Computed values

According to LDA, Ge3C (R3m) has a D(E) averaged from about 0.2 eV below to about 0.2 eV above EF of 0.152 states/eV per atom and a mean Fermi speed of 4.463 10⁵ m/s.
According to PBEsol, the (001) surface of Fe (Fm-3m) (18.7 Å film) (remark: doubtful) has a D(E) averaged from about 0.2 eV below to about 0.2 eV above EF of 1.844 states/eV per atom.
According to PBEsol, the (1 1 0) surface plane of MgAgAs-type YAuPb (11.9 Å film) has a D(E) averaged from about 0.2 eV below to about 0.2 eV above EF of 0.457 states/eV per atom.
At the LDA level, a (110) surface slab of ScVSi4 (about 8 Å thick (on the ordered crystal's own axes), with La for the outermost Sc) (remark: doubtful: the cells may differ in a second way, such as a distortion that only some of them made, so their differences needn't come from the stated change) shows a D(E) averaged from about 0.2 eV below to about 0.2 eV above EF of 0.694 states/eV per atom and a highest spin magnetic moment among all atomic sites of 0.000 Bohr magnetons.